a Si dangling bond (backed by three O) with added OH near the interface of nitrided SiO2 on Si(001), 5.9 Å into the amorphous SiO2 from interface 1; HISS (remark: one site in one model; the site was built around H, so may be tight; a lower structure may be missing; not checked against measurements); passivation reaction energy (negative if exothermic) exchanging atoms with O2 molecules and H2 molecules (Fermi level at mid-gap of Si) -5.46 eV; passivation reaction energy (negative if exothermic) from H2O, releasing 1/2 H2 (Fermi level at mid-gap of Si) -2.71 eV